The reaction Ge2H6(g) → Ge2H5* + H* (dissociative adsorption) at the two atoms of one dimer (bare Si and bare Si) on clean silicon (001) surface with a 2×1 reconstruction (2.36 nm² cell) was studied in r2SCAN+rVV10, where its difference in zero-point energy between the transition state and the adsorbed state equals -0.04 eV, its zero-point correction to ETS, with the separated reactants as the zero of energy equals -0.03 eV, its ZPE shift of the initial-state adsorption energy (before reaction) equals 0.01 eV and its ZPE correction to the reaction energy, separated reactants → product equals 0.03 eV.
The reaction O-H* + O-BCl2* → (O)2BCl* + HCl (later ligand exchange; following O-H* + BCl3 → O-BCl2* + HCl; the grafted B is bonded to one O and one OH of the surface) on amorphous SiO2 with an areal OH density of 4.1 groups/nm² (1.45 nm² cell) was studied in r2SCAN+rVV10 (remark: one patch of a glass that a learned potential made), where its zero-point vibrational energy correction to the barrier height equals -0.06 eV and its ZPE(separated products) − ZPE(initial state) equals -0.14 eV.